We ran r2SCAN+rVV10 on wurtzite ZnS with Cd on 16.7% of the cation sites (stress-free, one quasi-random Zn40Cd8S48 cell, single domain) (remark: not checked against measurements) and found that its piezoelectric constant e33 is 0.28 C/m², its piezoelectric constant e31 is -0.20 C/m², its piezoelectric constant e15 is -0.15 C/m² and its piezoelectric constant e31,f of a clamped film is -0.29 C/m².

We ran GGA-PBEsol on La-doped polar orthorhombic HfO2 (Pca2₁) with La on 12.5% of cation sites and charge-compensating vacancies on 3.12% of O sites ((001) thin film under +2% epitaxial strain, equal biaxial, one Hf28La4O62 SQS supercell, single-domain, Cartesian 1 along the longest lattice vector of the polar cell, 3 along +P with fluorite as the zero of polarization) (remark: not checked against measurements; the polar phase is strongly distorted) and found that its piezoelectric constant e33 is -1.17 C/m², its piezoelectric constant e31 is -1.72 C/m², its piezoelectric constant e32 is -1.70 C/m², its piezoelectric constant e15 is -0.11 C/m² and its piezoelectric constant e24 is 0.38 C/m².